Calculated properties

crystal	symmetry	system	functional	remark	result
adsorbed B2H6 on clean RuAl(110)	-	coverage 1.00 per nm², reacted: split into B2H4 (on Ru) and 2 × H (on Ru), 3 B-H bonds opened	rev-vdW-DF2	the same calculation in r2SCAN+rVV10 missed its lab check; other products may be lower	energy change on reactive adsorption of the gas-phase molecule (negative if exothermic) -2.91 eV
model SiOCH: methylated a-SiO2, 2.8 Si-CH3 nm⁻², 1.4 OH nm⁻²	-	reaction O-H* + Hf(MeCp)2Me2 → O-Hf(MeCp)Me2* + MeCpH (Hf(MeCp)2Me2 = dimethylbis(methylcyclopentadienyl)hafnium), in-plane cell area 1.45 nm²	optB88-vdW//r2SCAN+rVV10	r2SCAN+rVV10 missed its lab check on barriers; one patch of a glass that a learned potential made; the slab may have a lower form	barrier height measured from the adsorbed state 1.21 eV; transition-state energy relative to the separated reactants 0.19 eV
nickel monoaluminide	Pm-3m	free-standing (110) nanofilm (thickness 4.05 nm), number of atomic layers N = 20	PBEsol on rescaled r2SCAN geometries	this method missed its lab check on elements' work functions	work function 4.84 eV
isolated slab with 6 metal-atom layers built from bulk P21/c HfO2 in the (100) orientation	-	2x1 slab supercell without adsorbates	r2SCAN+rVV10	not checked against measurements	mean bond length in cation plane 1 from each surface, averaged over both sides 2.074 angstrom; mean bond length in cation plane 2 from each surface, averaged over both sides 2.121 angstrom; mean bond length in cation plane 3 from each surface, averaged over both sides 2.125 angstrom
α-Al2O3	R-3c	Fe on Al's site, net spin 3 μB at charge +2 and 2 μB at charge +1	HISS	such values missed their lab check	spectral width of the emission at T = 0 K (e⁻ capture, initial q = +2) 0.69 eV
HfO2 on Si(001)	-	added P atom (bonded to 3 Si at 2.29 to 2.35 Å; 0.5 Å into the Si from the interface) at a Si dangling bond (backed by three Si) with P in place of the Si (charge 0; 0.5 Å into the Si from the interface) in a stack	HSE06	one small model of the interface	ground-state intrinsic atomic orbital (IAO) charge on the phosphorus atom -0.29 e
the gas-phase dissociation Ge(OH)(acac) → Ge(OH) + acac	-	acac: acetylacetonato	ωB97M-V//ωB97X-D3(BJ)	not checked against measurements	bond dissociation energy at 0 K 4.05 eV
surface dissociation step AlH2I* + * → AlHI* + H* on Al/Sc-terminated Al3Sc(111)	-	-	rev-vdW-DF2	this method missed its lab check	activation energy from the adsorbed reactant 0.03 eV; saddle-point energy with respect to the gaseous reactant -1.88 eV
reaction GeOF(g) + e⁻ → GeF⁺(g) + O(g) + 2e⁻	-	-	PBE0-D3(BJ)//ωB97X-D3(BJ)	not checked against measurements	reaction threshold energy from thermochemistry at 0 K 11.54 eV
BaTaSe3	P63/mmc	r2SCAN structure	PBEsol	without dispersion, so weakly bound layers or chains may lie too far apart	Sharvin conductance per unit area through the (0001) plane 0.221 ×10¹⁵ S/m²; Sharvin conductance per unit area through the (10-10) plane 0.139 ×10¹⁵ S/m²; Sharvin conductance per unit area through the (11-20) plane 0.143 ×10¹⁵ S/m²; Sharvin conductance per unit area through the (10-11) plane 0.197 ×10¹⁵ S/m²
polar orthorhombic (Pca21) ZrO2 with Zn on 9.38% of the cation sites and compensating vacancies on 4.69% of the O sites	-	stress-free, one quasi-random Zr29Zn3O61 cell, lowest unconstrained path found for polarization reversal in 32 formula units	PBEsol	not checked against measurements	ferroelectric switching energy barrier 47.2 meV per formula unit
amorphous InGaZnO_x (In/Ga/Zn molar ratio 1/2/1)	-	Zn atom (bonded to 4 O; 3.25 Å from the defect) at interstitial H (charge -1; as a hydroxyl; nearest metals Ga at 2.5 Å, Ga at 2.6 Å, Zn at 2.6 Å, In at 2.8 Å and Ga at 2.8 Å)	HSE06 on r2SCAN geometries	such values missed their lab check; a learned potential made the glass; it may ionize in a larger cell; metals trap two of the electrons, and in HSE06 such forms are almost never as stable as charge +1	⁶⁷Zn quadrupole coupling constant (C_Q) 25.9 MHz
calcium disilicide	R-3m	Si_{i}	r²SCAN	another form may be the real one	point-defect relaxation volume from a 192-site supercell calculation 10.6 Å3; nearest defect atom–Si distance 2.44 angstrom; Q_Bader(Si), defect atom -0.46 e
O2 adsorbed on bare Ir(111)	-	coverage 0.98 per nm², intact	vdW-DF2	the same calculation in r2SCAN+rVV10 missed its lab check	energy of adsorption, negative when adsorption is favorable -1.30 eV
loss of the cyclic CCHCHCHCH ligand from adsorbed Rh(cyclo-CCHCHCHCH) to the Rh(211) surface, leaving Rh*	-	-	harmonic transition-state theory on optB88-vdW//rev-vdW-DF2	the same calculation in rev-vdW-DF2 missed its lab check on barriers	log10(k_1/s⁻¹), forward step, T = 200 °C 3.2; log10(k_1/s⁻¹), forward step, T = 300 °C 4.9; log10(k_1/s⁻¹), forward step, T = 400 °C 6.2; log10 of the reverse reaction rate per site in s⁻¹ at unit coverages and 300 °C 5.6
amorphous InGaZnO_x (In/Ga/Zn molar ratio 2/1/1)	-	In atom (bonded to 6 O; 2.91 Å from the defect) at interstitial H (charge +1; as a hydroxyl; nearest metals Zn at 2.4 Å, In at 2.6 Å, Zn at 2.6 Å, Ga at 2.7 Å and In at 2.8 Å)	r²SCAN	not checked against measurements; a learned potential made the glass; includes a lasting rearrangement of the glass; without the cell's charged background, about 0.2 eV higher per unit of positive charge; with the core hole its sign may differ	In 1s binding energy shift in the initial-state approximation, relative to the In mean in the pristine film -0.41 eV; initial-state In 1s core-level binding energy shift relative to the same atom in the defect-free structure -0.14 eV